First-principles data

crystal & space group & system & theory & number of boron vacancies remaining & number of nitrogen vacancies remaining & number of displaced atoms remaining (interstitial, off-site or antisite) & number of replacement atoms (excluding antisites) & final PKA displacement [angstrom] \\
\hline
BN & #216 & recoil event initiated on the boron sublattice, primary knock-on atom with 4 bonds to N, initial kinetic energy 74 eV, directed along [0.34 0.92 -1], 49° from head-on with a bonded neighbor, aimed 0.6 Å wide of the B atom 2.5 Å ahead, one 184-atom simulation at 0 K & r²SCAN molecular dynamics & 1 & 0.00 & 1 & 0.00 & 3.0 \\